Calculated properties

CaNi2PdZn2 in P-3m1 | HSE03 (remark: without LO-TO splitting) | ω_max(Γ): 232 cm^-1